Simulation summary

Pd3H2 (P-3m1), element: H by DFT-r2SCAN -> average hydrogen binding energy Eb 0.15 eV per atom, ΔV/V0 on H insertion (V0 = volume of the H-free host) 10.7 %, energy of the fully H-extracted structure relative to competing phases 1 meV/atom, magnitude of the volume change on inserting all its H 10.7 %, average H binding energy 0.15 eV
Cs1 F6 Lu1 Tl2 (P21/c) by DFT-PBE -> magnetic moment 0.0 Bohr magnetons per atom